- Ag5Hf2F13 (P1): r2SCAN+rVV10 shear modulus 14 GPa, elastic modulus 38 GPa